{"compound": "α-quartz SiO2", "system": "fluorine–fluorine complex (FO–FO), charge -1, spin 1/2, about C1 symmetry, nucleus: F with 1 Si at 1.58 Å, part of the defect, 3.09 Å from the atom with the most spin", "method": "DD-PBE0 on HSE06 geometries", "remark": "this charge is never the stable one", "isotropic ¹⁹F hyperfine coupling a [MHz]": -0.57, "axial ¹⁹F hyperfine coupling b (A∥ = a + 2b) [MHz]": 0.99, "net spin on the atom (in its Voronoi cell) [electrons]": 0.000}